DFT results

Formula & Symmetry & System & Functional & Result \\
\hline
zinc-blende SiGe & F-43m & (110) surface, 9.8 Å film, hydrogen-capped & PBEsol & ionization potential (IP) 4.5 eV \\
LaScSb (1 0 0) surface & No. 139 & 4.5 Å slab & MACE-MPA-0 (machine-learned potential) & specific surface energy 0.9 J/m² \\
B1 magnesium selenide & - & arsenic-on-selenium substitution, on 1 of 16 sublattice sites & PBEsol & substitutional energy 2.6 eV \\
Ni2GaAs & Pmc21 & (010) surface, 5.8 Å film & PBE & work function φ 4.7 eV \\